With DFT-PBEsol, we obtain for the band of the umbrella of SiH3 bonded to Si (one mode per cell) at the reacting site after the step SiH4(g) → SiH3* + H* (at two neighbouring top atoms (bare Si and bare Si)) on otherwise hydrogen-terminated Si(111) surface (1.2 nm² cell) (remark: the product may have lower forms) a harm. freq. of 804 cm⁻¹.